Calculated properties

Q: What does DFT-PBEsol give for ZnSiBi2 [I-42d]?
A: The lowest optical phonon frequency at Γ (imaginary shown as negative) is 29.45 1/cm.

Task: estimate the MACE-MPA-0 (machine-learned potential) result for ZnPtCoZr [F$\bar{4}$3m] (same cell size and shape as ZrCoNiZn).
Answer: lowest optical phonon frequency at Γ (imaginary shown as negative) 170.3 1/cm